{"compound": "tetragonal Cu₂ScGaS₄", "space_group": "I4̄", "method": "GGA-PBEsol", "mean electron mass [electron masses]": 0.78}
{"compound": "MgIn2GeN4", "space_group": "Pm", "method": "mBEEF", "mean electron mass [electron masses]": 0.12}
{"compound": "orthorhombic Cd₂ZrO₄", "space_group": "Pbam", "method": "GGA-PBEsol", "mean electron mass [electron masses]": 0.26}
{"compound": "monoclinic AgHfNbO₅", "space_group": "C2/c", "method": "HISS", "mean electron mass [electron masses]": 0.52}
{"compound": "rhombohedral In₂Ga₂Al₃As₇", "space_group": "R3m", "method": "r²SCAN", "mean electron mass [electron masses]": 0.07}
{"compound": "Ba4AsSe2Br", "space_group": "P2/m", "method": "GLLB-SC", "remark": "doubtful", "mean electron mass [electron masses]": 0.43}
{"compound": "hexagonal Ca₆SeS₅", "space_group": "P6̄2m", "method": "GGA-PBEsol", "mean electron mass [electron masses]": 0.49}
{"compound": "orthorhombic ordered CsBa₀.₇₅Sr₀.₂₅As₀.₅Sb₀.₅", "space_group": "Fmm2", "method": "r²SCAN", "mean electron mass [electron masses]": 0.28}
{"compound": "monoclinic ordered Sc₀.₂₅In₀.₅Al₀.₂₅N", "space_group": "C2/m", "method": "r²SCAN", "mean electron mass [electron masses]": 0.20}
{"compound": "orthorhombic MgTlInSnS₄", "space_group": "I222", "method": "rev-vdW-DF2", "mean electron mass [electron masses]": 0.34}
{"compound": "tetragonal aluminium monoxycarbide (Al₂CO)", "space_group": "I4̄2d", "method": "GGA-PBEsol", "mean electron mass [electron masses]": 0.37}
{"compound": "Mg2Ge2P3N", "space_group": "C2", "method": "GGA-PBEsol", "mean electron mass [electron masses]": 0.22}
{"compound": "tetragonal MgBeGe₂P₄", "space_group": "I4̄", "method": "r²SCAN", "remark": "doubtful", "mean electron mass [electron masses]": 0.50}
{"compound": "half-Heusler HfCoBi", "space_group": "F-43m", "method": "HLE16", "remark": "doubtful", "mean electron mass [electron masses]": 1.35}
{"compound": "Rb3RhF6", "space_group": "R-3", "method": "LDA", "mean electron mass [electron masses]": 2.64}
{"compound": "hexagonal KBaAs", "space_group": "P6₃/mmc", "method": "r²SCAN", "mean electron mass [electron masses]": 0.35}
{"compound": "cubic RhPTe", "space_group": "P2₁3", "method": "r²SCAN", "mean electron mass [electron masses]": 1.76}
{"compound": "monoclinic YIn₂AlN₄", "space_group": "Pm", "method": "GGA-PBEsol", "mean electron mass [electron masses]": 0.14}
{"compound": "tetragonal AgAuCdSiS₄", "space_group": "I4̄", "method": "HISS", "mean electron mass [electron masses]": 0.22}
{"compound": "tetragonal Cs₂SbOF₅", "space_group": "I4mm", "method": "LDA", "mean electron mass [electron masses]": 0.86}
{"compound": "triclinic SbP₃O₄F₄", "space_group": "P1", "method": "r2SCAN+D3(BJ)", "mean electron mass [electron masses]": 0.93}
{"compound": "tetragonal ordered Mg₀.₂Zn₀.₈S", "space_group": "I4̄", "method": "r²SCAN", "mean electron mass [electron masses]": 0.21}
{"compound": "cubic Cs₂NaScH₆", "space_group": "Fm3̄m", "method": "LDA", "mean electron mass [electron masses]": 0.78}
{"compound": "monoclinic CdPb₃Sn₂Se₄Te₂", "space_group": "C2", "method": "HSE12s", "remark": "doubtful", "mean electron mass [electron masses]": 0.20}